Calculated properties

Within DD-r2SCANH with spin-orbit coupling, trigonal P₂SrZn₂ (space group P3̄m1) is found to have a smallest vertical gap relative to the band gap Eg, both from DD-r2SCANH of 0.25 eV.
Within DD-r2SCANH with spin-orbit coupling, tetragonal CsFI (space group I4/mmm) is found to have a smallest vertical gap relative to the band gap Eg, both from DD-r2SCANH of 0.00 eV.